At the LDA level, WMoTe4 (space group P-6m2) (at 4.5 GPa) shows a conduction-band effective mass of 0.38 m₀.

According to LDA, ordered Ge0.3Si0.7 (space group #8) (remark: doubtful) has a conduction-band effective mass of 0.27 m₀.

According to LDA, Al3As2Sb (space group #44) (+1.12% shear strain between [100] and [001]) has a conduction-band effective mass of 0.34 m₀.

According to GGA-PBE, ordered Na0.5Li0.5IrO2 (space group #10) (-2.4% biaxial strain in the (010) plane) has a conduction-band effective mass of 1.04 m₀.

According to GGA-PBE, Pb7S4Se3 (space group #166) (remark: doubtful) has a conduction-band effective mass of 0.14 m₀.

According to GGA-PBEsol, HfO8SiZr2 (space group #21) has a conduction-band effective mass of 0.84 m₀.

According to GGA-PBEsol, ordered Ga1.5Al0.5O3 (space group #8) (-1.6% biaxial strain in the (001) plane) has a conduction-band effective mass of 0.28 m₀.

At the LDA level, CaGaGeH (space group #156) (remark: doubtful: the gap is so narrow that the bands may be inverted) shows a conduction-band effective mass of 0.23 m₀.

According to GGA-PBEsol, ordered Mg0.2Zn0.8O (space group #160) has a conduction-band effective mass of 0.17 m₀.

According to LAK, AlAs2In6P5 (space group #160) (-1.5% biaxial strain in the (0001) plane) has a conduction-band effective mass of 0.12 m₀.

According to GGA-PBE, NaSbTe2 (space group P3m1) has a conduction-band effective mass of 0.16 m₀.

According to GGA-PBEsol, CaHf2O6Pb (space group #38) has a conduction-band effective mass of 0.75 m₀.

According to optB88-vdW, ordered Sn0.75Ge0.25Se (space group #6) (+1% biaxial strain in the (001) plane, other dimensions held) has a conduction-band effective mass of 0.25 m₀.

At the GGA-PBEsol level, AlN2Y (space group #166) shows a conduction-band effective mass of 0.31 m₀.

According to GGA-PBEsol, Al5GaN6 (space group #38) has a conduction-band effective mass of 0.30 m₀.

At the GGA-PBEsol level, AlBN6Sc4 (space group #156) shows a conduction-band effective mass of 0.38 m₀.

According to GLLB-SC, ordered Cd0.5Zn0.5S0.5Se0.5 (space group #25) (-0.8% biaxial strain in the (001) plane) has a conduction-band effective mass of 0.14 m₀.

At the r²SCAN+rVV10 level, AlB7As8 (space group Fmm2) shows a conduction-band effective mass of 0.30 m₀.

At the GGA-PBEsol level, ordered Sc0.4In0.4Al0.2N (space group #160) (-0.8% biaxial strain in the (0001) plane) shows a conduction-band effective mass of 0.40 m₀.

At the GGA-PBEsol level, ordered MoS0.5Se1.5 (space group #187) (-1.5% biaxial strain in the (0001) plane, other dimensions held) shows a conduction-band effective mass of 0.58 m₀.

At the r²SCAN level, WTeMo2O12 (space group P4) (-2.25% biaxial strain in the (100) plane) (remark: doubtful) shows a conduction-band effective mass of 0.26 m₀.

At the GGA-PBEsol level, rhombohedral potassium niobate (space group #160) (+1% uniaxial strain along [11-20]) shows a conduction-band effective mass of 0.61 m₀.

According to rSCAN, AlInN4ScY (space group #8) (+2.4% uniaxial strain along [001], other dimensions held) has a conduction-band effective mass of 0.46 m₀.

According to GGA-PBE, CdMnO3 (space group #140) (remark: doubtful: the gap is so narrow that the bands may be inverted) has a conduction-band effective mass of 0.46 m₀.

According to WC, silver plumbite (space group #15) (-2% uniaxial strain along [100]) has a conduction-band effective mass of 0.44 m₀.

At the GFN1-xTB (tight binding) level, AlB5N6 (space group #155) (+0.8% uniaxial strain along [11-20]) shows a conduction-band effective mass of 1.26 m₀.

According to PW91, Zn2SnSiO6 (space group R3) (-2.4% biaxial strain in the (0001) plane) has a conduction-band effective mass of 0.28 m₀.

According to GGA-PBEsol, cubic barium titanate (space group #221) has a conduction-band effective mass of 0.57 m₀. In the lab, BaTiO3 (phase not stated) shows an electron mass of 10 m_e (smallest effective mass, slightly oxygen-deficient).

At the RPBE level, K2TaNbO6 (space group R3m) (+4.5% biaxial strain in the (0001) plane) shows a conduction-band effective mass of 1.67 m₀.

At the LAK level, Al2GaN2Sb (space group #4) shows a conduction-band effective mass of 0.29 m₀.

At the GGA-PBE level, Al2Ga3InN6 (space group #8) (+1% biaxial strain in the (001) plane) shows a conduction-band effective mass of 0.18 m₀.

At the optB88-vdW level, MoW3S8 (space group Imm2) (+0.8% biaxial strain in the (001) plane) (remark: doubtful) shows a conduction-band effective mass of 0.58 m₀.